uncovered (111) face of iridium, surface Ir atom (bonded to 9 Ir, and to B of the adsorbate; 0.1 Å above the adsorbate-free surface's top heavy atom) beside reacted BH3 (split into BH (on Ir) and 2 × H (on Ir)), adsorption density 0.98 nm⁻²
functional: r²SCAN+rVV10
remark: other products may be lower
shortest bond length Ir-Ir: 2.66 Å
longest bond length Ir-Ir: 2.80 Å
bond length Ir-B (to the adsorbate): 2.10 Å

gas-phase reaction SiMe3(OMe) + HF → SiMe2F(OMe) + CH4
functional: r²SCAN-D4//PBE0-D3(BJ)
reaction enthalpy at 298 K: -165.3 kJ/mol

the gas-phase dissociation ZnEtBr → ZnEt + Br
functional: B2GP-PLYP-D3(BJ)//ωB97X-D3(BJ)
remark: not checked against measurements
bond dissociation energy at 0 K: 4.04 eV

Co2Si2Y in I4/mmm
functional: r²SCAN + Boltzmann transport
remark: this method missed its lab check
electron mean free path at 295 K, as ρλ over the phonon-limited resistivity (along a): 11.2 nm
electron mean free path at 295 K, as ρλ over the phonon-limited resistivity (along c): 13.8 nm
current-weighted electron mean free path at 295 K (along a): 12.6 nm
current-weighted electron mean free path at 295 K (along c): 14.4 nm

IGZO in P2/m, zinc-on-indium antisite, Ga and Zn ordered in rows, charge -1, on the In site with 6 O at 2.15 to 2.21 Å, atom: O with 1 Ga at 1.91 Å, 2 In at 2.18 to 2.20 Å and 1 Zn at 2.22 Å, 2.2 Å from the defect
functional: r²SCAN ΔSCF
remark: such values missed their lab check
core-level O 1s binding-energy shift (relative to the same site in the perfect crystal): -0.59 eV
core-level O 1s binding-energy shift (relative to the mean over O's sites in the perfect crystal): -0.69 eV
initial-state part of the O 1s shift (relative to the same site in the perfect crystal): -0.61 eV
final-state (screening) part of the O 1s shift (relative to the same site in the perfect crystal): 0.02 eV

hydrogen-terminated Si(001)-2×1 surface with one germanium atom just beneath the reaction site, reaction GeH4(g) + H* → GeH3* + H2(g) (exchange with a surface group; the molecule's Ge atom gives one of its own H atoms to the leaving group, and takes the surface's) at a surface Si atom, lateral cell area of 2.36 nm²
functional: r²SCAN+rVV10
remark: not checked against measurements; a lower path may exist
activation barrier (from the adsorbed state): 2.08 eV
transition-state energy (relative to the separated reactants): 1.89 eV
reverse barrier (from the adsorbed products): 2.22 eV
overall barrier (largest rise from any state to a later one, desorption included): 2.08 eV

anatase TiO2 with 1 Dy for Ti and 1 F for O in 8 formula units, lowest arrangement found, stress-free, space group Cm, the ideal anatase cell's axes a ≤ b, single domain at 0 K and fixed strain
functional: LDA
remark: the same calculation in r2SCAN+rVV10 missed its lab check; the anatase cell is probably only metastable; the cell is polar, so this may be a frozen ferroelectric's response
permittivity between fields of ±1 MV/cm (along b): 76.6
polarization induced by 1 MV/cm (along b): 6.69 μC/cm²
energy density stored at 1 MV/cm (along b): 3.17 J/cm³

Si3Ge (P-4m2) with a substitutional As concentration of 3.8×10²⁰/cm³ (3.12% of Ge lattice sites), ordered alloy, periodically repeated neutral dopants, lattice constants fixed at the undoped r2SCAN values, no SOC
functional: LAK on r²SCAN geometries
remark: not checked against measurements
number of free electrons per dopant: 1

an antiparallel bilayer of MoS2 sliding from AbA BaB to AbA CbC stacking, sites lettered from the bottom, anions in capitals
functional: r²SCAN+rVV10
lattice constant (fixed at the lone layer's): 3.171 Å

Mo(NH)F5* + H* → Mo(NH)F4* + HF* on the Mo/N-terminated β-Mo2N(001) surface
functional: RPBE//rev-vdW-DF2
remark: this method puts whole depositions too far uphill
reaction energy (each species adsorbed separately): -0.74 eV

atomic F on the bare surface of amorphous Al2O3, 0.90/nm² coverage
functional: r²SCAN+rVV10
remark: one small patch, and a learned potential made the glass; a bond of the surface opens
shortest bond from adsorbate F to surface Al: 1.81 Å

aqueous [RuO4], tetrahedral, singlet
functional: B3LYP-D4/C-PCM with no outer waters
highest harmonic wavenumber: 969 cm-1